Calculated properties

According to DD-PBE0, a substitutional nitrogen impurity (N_O) in low-density (5.53 g cm⁻³) amorphous InGaZnO$_4$ (mean over sites) (remark: a learned potential made the glass; not checked against measurements, and a related check on crystals missed; a single hole may be bound too weakly) has a transition level below conduction band (+1/0) of 1.35 eV, a transition level below conduction band (0/-1) of 1.34 eV, a transition level above valence band (+1/0) of 2.26 eV and a transition level above valence band (0/-1) of 2.28 eV.